DFT results

amorphous indium gallium zinc oxide with an atomic ratio of In:Ga:Zn = 3:1:1, In atom (bonded to 5 O at 2.06 to 2.38 Å), defect-free, quenched sample 1
functional: r²SCAN with semicore states
remark: such values missed their lab check, which had only other elements; a learned potential made the glass
quadrupole coupling C_Q of ¹¹⁵In: 235 MHz

amorphous InGaZnO4 (cooled at 3 K/ps), In atom (bonded to 5 O; to 4 O without the defect; 2.61 Å from the defect) at an O vacancy holding two H (charge +2; as one H on metal and a hydroxyl; the missing O was bonded to 3 In and 1 Zn; nearest metals In at 2.1 Å, In at 2.1 Å, In at 2.6 Å, Zn at 2.7 Å and Ga at 3.2 Å)
functional: LAK on r²SCAN geometries
remark: such values missed their lab check, which had only other elements; a learned potential made the glass
quadrupole coupling C_Q of ¹¹⁵In: -352 MHz

amorphous indium gallium zinc oxide with an atomic ratio of In:Ga:Zn = 10:1:1, In atom (bonded to 6 O; 3.80 Å from the defect) at an O vacancy (charge +2; the missing O was bonded to 3 In and 1 Zn; nearest metals Zn at 2.1 Å, In at 2.2 Å, In at 2.3 Å, In at 2.3 Å and Ga at 3.4 Å)
functional: HSE06 on r²SCAN geometries
remark: such values missed their lab check, which had only other elements; a learned potential made the glass
quadrupole coupling C_Q of ¹¹⁵In: 225 MHz

amorphous-phase In<sub>2</sub>O<sub>3</sub>, In atom (bonded to 4 O; to 5 O without the defect; 2.39 Å from the defect) at an O vacancy holding one H (charge +1; as H on metal; the missing O was bonded to 3 In; nearest metals In at 1.9 Å, In at 2.3 Å, In at 2.4 Å, In at 3.4 Å and In at 4.0 Å)
functional: DFT (r2SCAN)
remark: such values missed their lab check, which had only other elements; a learned potential made the glass
quadrupole coupling C_Q of ¹¹⁵In: 247 MHz
field-gradient asymmetry η: 0.43